Calculated properties

formula & case & functional & remark & net Si growth per cycle at 200 °C [atoms/nm²] & net Ti growth per cycle at 200 °C [atoms/nm²] & net Si growth per cycle at 300 °C [atoms/nm²] & net Ti growth per cycle at 300 °C [atoms/nm²] \\
\hline
TiF₄/purge/SiH₃CH₃/purge sequence for thermal TiSi₂ ALD on C54-TiSi₂(111) with Si termination & doses: 10 Pa for 2 s then 100 Pa for 10 s, with 5 s purges & a mean-field microkinetic model on optB88-vdW//rev-vdW-DF2 (worse than guessing on published processes) & this model missed its lab check; some by-products' volatility is assumed; saturation is unsure, as dense layers rebuild the surface; no growth of TiSi2, with solid C favoured; that may be false, as this functional puts deposition too far uphill; not yet steady & 0.00 & 0.00 & 0.00 & 0.00 \\